{"compound": "appearance of Re⁺ from gas-phase ReO under electron impact (co-products: O + 2 e⁻)", "method": "PBE0-D3(BJ)//ωB97X-D3(BJ)", "remark": "not checked against measurements; a ground state's spin is unsure; lacks the spin-orbit correction", "0 K thermochemical threshold energy [eV]": 12.44}